formula & system & theory & remark & result \\
\hline
decomposition of surface-bound HCOOH to surface-bound CHOH and O on Mo(110) with 1.8 coadsorbed CH$_{2}$CHCHCH$_{2}$ per nm² & in-plane cell area 1.12 nm² & harmonic transition-state theory on r2SCAN+rVV10//rev-vdW-DF2 & the same calculation in rev-vdW-DF2 missed its lab check on clean surfaces' barriers; the layer has a lower arrangement that the search missed; the barrier may be too high, as the path starts above the reactants' lowest state & log10 of the forward rate constant in s⁻¹ (200 °C) 8.6; log10 of the forward rate constant in s⁻¹ (300 °C) 9.4; log10 of the forward rate constant in s⁻¹ (400 °C) 10.1; log10 of the backward rate constant in s⁻¹ (300 °C, per site at unit coverages) -4.2 \\
surface reaction cyclo[CCHCH(O)CHCH](a) → CHCCHCHCHO(a) on the Pt(111) facet & - & harmonic transition-state theory on rev-vdW-DF2 & this method missed its lab check on barriers & log10 of the forward rate constant in s⁻¹ (200 °C) 5.7; log10 of the forward rate constant in s⁻¹ (300 °C) 7.2; log10 of the forward rate constant in s⁻¹ (400 °C) 8.2; log10 of the backward rate constant in s⁻¹ (300 °C) 1.0 \\
CHCHCHCHCCH* → CHCHCHCH* + CHC* on Hf/N-terminated HfN(100) & - & harmonic transition-state theory on r2SCAN+rVV10//rev-vdW-DF2 & the same calculation in rev-vdW-DF2 missed its lab check on barriers; a much lower path may exist & log10 of the forward rate constant in s⁻¹ (200 °C) 0.4; log10 of the forward rate constant in s⁻¹ (300 °C) 2.6; log10 of the forward rate constant in s⁻¹ (400 °C) 4.2; log10 of the backward rate constant in s⁻¹ (300 °C, per site at unit coverages) 5.9 \\
ligand-loss step in which adsorbed Ir(CH$_{3}$C(O)CHC(CH$_{2}$)O)(acac)2 sheds its CH$_{3}$C(O)CHC(CH$_{2}$)O ligand, which stays adsorbed, leaving Ir(acac)2*, on Ir(100) & acac: acetylacetonate & harmonic transition-state theory on RPBE//rev-vdW-DF2 & the barrier may be too low, as DFT didn't follow the whole path & log10 of the forward rate constant in s⁻¹ (200 °C) 13.0; log10 of the forward rate constant in s⁻¹ (300 °C) 13.1; log10 of the forward rate constant in s⁻¹ (400 °C) 13.1; log10 of the backward rate constant in s⁻¹ (300 °C, per site at unit coverages) 1.0 \\
the reaction Al(CH3)3Br* → Al(CH3)2Br* + CH3* on Al-terminated D023-ZrAl3(110) & - & harmonic transition-state theory on optB88-vdW//rev-vdW-DF2 & the same calculation in rev-vdW-DF2 missed its lab check on barriers; further bonds break past the saddle & log10 of the forward rate constant in s⁻¹ (200 °C) 8.5; log10 of the forward rate constant in s⁻¹ (300 °C) 9.1; log10 of the forward rate constant in s⁻¹ (400 °C) 9.6; log10 of the backward rate constant in s⁻¹ (300 °C, per site at unit coverages) 5.6 \\
the reaction CH2OH* → CH2* + OH* on Al-terminated Ni2Al3(10-11) & - & harmonic transition-state theory on rev-vdW-DF2 & this method missed its lab check on barriers & log10 of the forward rate constant in s⁻¹ (200 °C) 8.2; log10 of the forward rate constant in s⁻¹ (300 °C) 9.2; log10 of the forward rate constant in s⁻¹ (400 °C) 9.9; log10 of the backward rate constant in s⁻¹ (300 °C, per site at unit coverages) -7.0 \\
Ru(acac)2(CO)$_{2}$* → Ru(acac)(CO)$_{2}$* + acac* on Ru(0001) with 12.6 Si nm⁻² preadsorbed & 1.59 nm² cell, acac: acetylacetonate & harmonic transition-state theory on rev-vdW-DF2 & this method missed its lab check on clean surfaces' barriers; the surface itself rearranges; an adsorbed state may be short-lived; the layer has a lower arrangement that the search missed; the search may have missed a lower arrangement of the layer; the path may rise further; only an estimate, as no saddle converged; may be too fast, as any rise to the separated fragments isn't counted & log10 of the forward rate constant in s⁻¹ (200 °C) 3.8; log10 of the forward rate constant in s⁻¹ (300 °C) 5.3; log10 of the forward rate constant in s⁻¹ (400 °C) 6.3 \\
reaction Rh(EtCp)(cod)* → Rh(EtCp)* + cod* on Rh(211) & cod: 1,5-cyclooctadiene & harmonic transition-state theory on optB88-vdW//rev-vdW-DF2 & the same calculation in rev-vdW-DF2 missed its lab check on barriers; an adsorbate's ring lies on the surface, and has nearly left its metal; the barrier may be far too high, as the path may not begin at the reactant's lowest pose; DFT didn't follow the whole path & log10 of the forward rate constant in s⁻¹ (200 °C) 7.8; log10 of the forward rate constant in s⁻¹ (300 °C) 8.6; log10 of the forward rate constant in s⁻¹ (400 °C) 9.2; log10 of the backward rate constant in s⁻¹ (300 °C, per site at unit coverages) -6.3 \\
dissociation of adsorbed SiH$_{2}$Cl$_{2}$ into SiHCl$_{2}$* and H* on Si-terminated CoSi$_{2}$(111) bearing 1.3 ⁱPr-amd per nm² & 1.49 nm² cell, iPr-amd: N,N'-diisopropylacetamidinate & harmonic transition-state theory on rev-vdW-DF2 & this method missed its lab check on clean surfaces' barriers & log10 of the forward rate constant in s⁻¹ (200 °C) 4.8; log10 of the forward rate constant in s⁻¹ (300 °C) 6.1; log10 of the forward rate constant in s⁻¹ (400 °C) 7.0; log10 of the backward rate constant in s⁻¹ (300 °C, per site at unit coverages) -2.6; log10 of the reaction probability per collision from the gas (300 °C, if the layer doesn't block it) -6.7 \\
Al(CH$_{3}$)$_{2}$Cl(a) → Al(CH$_{3}$)$_{2}$(a) + Cl(a) on RuAl(110)-Al/Ru & - & harmonic transition-state theory on RPBE//rev-vdW-DF2 & it probably has a faster way to split; no saddle, as the path falls straight to the products & log10 of the forward rate constant in s⁻¹ (200 °C) 11.0; log10 of the forward rate constant in s⁻¹ (300 °C) 11.2; log10 of the forward rate constant in s⁻¹ (400 °C) 11.4; log10 of the backward rate constant in s⁻¹ (300 °C, per site at unit coverages) 10.7; log10 of the reaction probability per collision from the gas (300 °C) -0.2 \\
Al(C$_{2}$H$_{5}$)$_{3}$* → Al(C$_{2}$H$_{5}$)$_{2}$* + C$_{2}$H$_{5}$* on Br-precovered, Al-terminated Al$_{3}$Ta(110) (5.7 Br/nm²) & in-plane cell area 1.4 nm² & harmonic transition-state theory on rev-vdW-DF2 & this method missed its lab check on clean surfaces' barriers; an adsorbed state may be short-lived; the barrier may be far too high, as the path may not begin at the reactant's lowest pose; the layer rearranges into a higher form than its reference, and a lower one may exist; only an estimate, as no saddle converged; may be too fast, as any rise to the separated fragments isn't counted & log10 of the forward rate constant in s⁻¹ (200 °C) 8.6; log10 of the forward rate constant in s⁻¹ (300 °C) 9.5; log10 of the forward rate constant in s⁻¹ (400 °C) 10.0 \\
reaction AlH2(dmap)* → AlH(dmap)* + H* on Al-terminated NiAl(100) & dmap: 1-dimethylamino-2-propoxide & harmonic transition-state theory on optB88-vdW//rev-vdW-DF2 & the same calculation in rev-vdW-DF2 missed its lab check on barriers & log10 of the forward rate constant in s⁻¹ (200 °C) 8.2; log10 of the forward rate constant in s⁻¹ (300 °C) 9.1; log10 of the forward rate constant in s⁻¹ (400 °C) 9.7; log10 of the backward rate constant in s⁻¹ (300 °C, per site at unit coverages) 9.4; log10 of the reaction probability per collision from the gas (300 °C) 0.0 \\
reaction MoF$_{6}$* + SiCl$_{3}$* → MoF$_{5}$* + SiCl$_{3}$F* on Mo/Si-terminated tetragonal MoSi$_{2}$(110) & - & harmonic transition-state theory on optB88-vdW//rev-vdW-DF2 & the same calculation in rev-vdW-DF2 missed its lab check on barriers; DFT didn't follow the whole path & log10 of the forward rate constant in s⁻¹ (200 °C, per site at unit coverages) 7.1; log10 of the forward rate constant in s⁻¹ (300 °C, per site at unit coverages) 8.1; log10 of the forward rate constant in s⁻¹ (400 °C, per site at unit coverages) 8.7; log10 of the backward rate constant in s⁻¹ (300 °C, per site at unit coverages) -8.8 \\
COH* dissociation into OH* and C* on Si-terminated ZrSi$_{2}$(021), cell axes c < a < b & - & harmonic transition-state theory on rev-vdW-DF2 & this method missed its lab check on barriers & log10 of the forward rate constant in s⁻¹ (200 °C) 9.0; log10 of the forward rate constant in s⁻¹ (300 °C) 9.6; log10 of the forward rate constant in s⁻¹ (400 °C) 10.0; log10 of the backward rate constant in s⁻¹ (300 °C, per site at unit coverages) -7.7 \\
the reaction Al(iPr-amd)I2* → AlI2* + iPr-amd* on Al/Cu-terminated θ-CuAl2(101) & iPr-amd: N,N'-diisopropylacetamidinate & harmonic transition-state theory on r2SCAN+rVV10//rev-vdW-DF2 & the same calculation in rev-vdW-DF2 missed its lab check on barriers & log10 of the forward rate constant in s⁻¹ (200 °C) 8.7; log10 of the forward rate constant in s⁻¹ (300 °C) 9.5; log10 of the forward rate constant in s⁻¹ (400 °C) 10.0; log10 of the backward rate constant in s⁻¹ (300 °C, per site at unit coverages) 9.3; log10 of the reaction probability per collision from the gas (300 °C) 0.0 \\
HfBr$_{4}$* + H* → HfBr$_{3}$* + HBr* on the Si-terminated HfSi(210) surface (b < c < a) & - & harmonic transition-state theory on optB88-vdW//rev-vdW-DF2 & the same calculation in rev-vdW-DF2 missed its lab check on barriers; the saddle is only one stage's, and another may be higher; DFT didn't follow the whole path & log10 of the forward rate constant in s⁻¹ (200 °C, per site at unit coverages) -7.8; log10 of the forward rate constant in s⁻¹ (300 °C, per site at unit coverages) -4.1; log10 of the forward rate constant in s⁻¹ (400 °C, per site at unit coverages) -1.4; log10 of the backward rate constant in s⁻¹ (300 °C, per site at unit coverages) 7.5 \\
CH$_{3}$CH(CH$_{2}$)NCHCH* → CH$_{3}$C(CH$_{2}$)NCHCH* + H* on the Ni/Si-terminated NiSi(010) surface (lattice parameters b < a < c) & - & harmonic transition-state theory on optB88-vdW//rev-vdW-DF2 & the same calculation in rev-vdW-DF2 missed its lab check on barriers & log10 of the forward rate constant in s⁻¹ (200 °C) 5.2; log10 of the forward rate constant in s⁻¹ (300 °C) 6.6; log10 of the forward rate constant in s⁻¹ (400 °C) 7.6; log10 of the backward rate constant in s⁻¹ (300 °C, per site at unit coverages) 6.6 \\
the reaction N2* → 2 N* on Si-terminated NbSi2(10-12) precovered with 5.9 N per nm² & 1.53 nm² cell & harmonic transition-state theory on rev-vdW-DF2 & this method missed its lab check on clean surfaces' barriers; the surface itself rearranges; the layer rearranges into a lower form than its reference; counts from the reactant's rearranged layer & log10 of the forward rate constant in s⁻¹ (200 °C) 5.0; log10 of the forward rate constant in s⁻¹ (300 °C) 6.4; log10 of the forward rate constant in s⁻¹ (400 °C) 7.4; log10 of the backward rate constant in s⁻¹ (300 °C, per site at unit coverages) -3.6 \\
the reaction AlH(CH3)2I* → AlH(CH3)I* + CH3* on Al/Cu-terminated η2-CuAl(001) (axes b < c < a) & - & harmonic transition-state theory on RPBE//rev-vdW-DF2 & the saddle is mainly another motion than the bond's breaking & log10 of the forward rate constant in s⁻¹ (200 °C) 2.6; log10 of the forward rate constant in s⁻¹ (300 °C) 4.2; log10 of the forward rate constant in s⁻¹ (400 °C) 5.3; log10 of the backward rate constant in s⁻¹ (300 °C, per site at unit coverages) 1.3 \\